Task: estimate the r²SCAN on HSE06 geometries result for Ge on In's site next to N on O's site in bixbyite In2O3 (Ia-3) (charge +3, spin 1/2, on the In site with 6 O at a mean 2.19 Å, about C1 symmetry, nucleus: In with 5 O at 2.12 to 2.15 Å, 2.88 Å from the atom with the most spin).
Answer: NQCC of ¹¹⁵In 224 MHz and spin density integrated over the atom's Voronoi cell 0.001 electrons